DFT results

MS-B86bl run on HgCd₂S₃ (space group Cm) finished: computed max. energy gap near EF = 0.878 eV, computed HOMO-LUMO gap = 0.878 eV
r2SCAN run on CuAu₂Pd₅ (space group I4/mmm) finished: unit cell dimension a = 5.515 Å, cell parameter along the c axis = 7.989 Å
PET-OMat-S (machine-learned potential) run on Ag₃Ni₂Co₃ (space group Cmmm) finished: formation enthalpy = 0.4 eV/atom
r2SCAN+SOC run on La4In3 (space group R-3), (10-10) surface, 8.4 Å film finished: work function = 3.1 eV
HISS run on Al₂TiBr₈ (space group C2/c), Si_Al center, 1/8 substitution (remark: doubtful) finished: computed max. energy gap near EF = 2.347 eV
r2SCAN run on NiFe₅ (space group P1̄) finished: N(E) within ~0.4 eV of EF = 0.584 states/eV per atom, spin polarisation in the vicinity of the Fermi level = -55.88 %, Hill-averaged shear modulus GH = 74.34 GPa, VRH Young's modulus = 196.6 GPa, largest on-site spin moment = 2.913 μ_B, polycrystalline Poisson's ratio ν (Hill average) = 0.323
PBEsol run on Heusler SnPd₂Mn, (1 1 0) surface, 4.5 Å thick layer finished: surface formation energy = 1.2 J m-2
PBEsol run on GaRuMg (space group Amm2), (1 0 0) surface, 10.5 Å thick layer finished: N(E) within ~0.2 eV of EF = 0.585 states/eV per atom
PET-OMat-S (machine-learned potential) run on Sn₆Si₅C (space group Cm) finished: cell volume per atom = 26 Å³/atom
r2SCAN run on ScPo (space group P63/mmc), (11-20) surface, 8.0 Å film finished: ionization energy = 3.5 eV
r2SCAN run on ZnBe₃S₂Se₂ (space group Cmm2), Cl_S center, 1/8 substitution finished: unit cell dimension a = 7.370 Å, b-axis length = 7.307 Å, cell parameter along the c axis = 5.128 Å, change in average atomic volume = 1.185 %
PBEsol run on TaNiGa (space group P-6m2), (11-20) surface, 6.2 Å film finished: work function = 4.8 eV